Calculated properties

Compound  Case  Functional  Remark  Initial-state In 1s core-level binding energy shift relative to the In average in the defect-free film [eV]  In 1s binding energy shift without final-state effects, relative to the same atom in the absence of the defect [eV]
InGaZnO4 (amorphous, low density, 5.24 g/cm³)  In atom (bonded to 6 O; 3.64 Å from the defect) at an O vacancy with one H 3.1 Å away (charge -1; as H on metal; the missing O was bonded to 1 In, 2 Ga and 1 Zn; the metals nearest to the vacant site are Zn at 1.6 Å, In at 2.0 Å, Ga at 2.3 Å, In at 3.2 Å and Ga at 3.4 Å)  DFT (r2SCAN)  not checked against measurements; a learned potential made the glass; it may ionize in a larger cell; metals trap two of the electrons, and in HSE06 such forms are almost never as stable as charge +1; without the cell's charged background, about 0.2 eV higher per unit of positive charge; with the core hole its sign may differ  -0.31  -0.36
In2O3 (amorphous)  In atom (neighbours O at 2.11, 2.15, 2.16, 2.17, 2.18 and 2.32 Å; nearest metal In at 2.95 Å; 2.38 Å from the defect) at interstitial H (charge +1; as a hydroxyl; nearest metals In at 2.4 Å, In at 2.7 Å, In at 2.7 Å, In at 2.8 Å and In at 2.8 Å)  DFT (r2SCAN)  not checked against measurements; a learned potential made the glass; without the cell's charged background, about 0.2 eV higher per unit of positive charge; with the core hole its sign may differ  -0.15  0.34
a-In-Ga-O (cation ratio In:Ga = 2:1)  In atom (neighbours O at 2.06, 2.11, 2.15, 2.37 and 2.57 Å; H at 1.85 Å; nearest metal Ga at 3.28 Å; 1.85 Å from the defect) at interstitial H (charge -1; as H on metal; nearest metals In at 1.9 Å, In at 1.9 Å, Ga at 2.6 Å, In at 3.2 Å and Ga at 3.3 Å)  DFT (r2SCAN)  not checked against measurements; a learned potential made the glass; usually not the lowest form at this charge; includes a lasting rearrangement of the glass; without the cell's charged background, about 0.2 eV higher per unit of positive charge; with the core hole its sign may differ  -0.08  -0.12
amorphous In-Ga-Zn oxide (In:Ga:Zn = 10:1:1)  In atom (neighbours O at 2.17, 2.20, 2.21, 2.29 and 2.31 Å; H at 1.81 Å; nearest metal In at 3.36 Å; 1.81 Å from the defect) at interstitial H (charge -1; as H on metal; nearest metals In at 1.8 Å, In at 2.6 Å, In at 2.9 Å, In at 3.0 Å and In at 3.1 Å)  DFT (r2SCAN)  not checked against measurements; a learned potential made the glass; the structure isn't a minimum in HSE06; usually not the lowest form at this charge; without the cell's charged background, about 0.2 eV higher per unit of positive charge; with the core hole its sign may differ  -0.25  -0.44